When a surface Rh atom (bonded to 9 Rh, and to 2 C of the adsorbate; 0.1 Å below the adsorbate-free surface's top heavy atom; one of 2 alike) beside intact adsorbed benzotriazole on adsorbate-free Rh (111) facet (at a coverage of 1.01/nm²) is calculated with r2SCAN on r2SCAN+rVV10 geometries, the ground-state q_Bader(Rh) is 0.06 e, the Q_Bader of Rh (final state, incl. core-hole charge) is -0.06 e and the range (max − min) of Rh 3d5/2 shifts over like atoms in the initial-state approximation is 0.16 eV.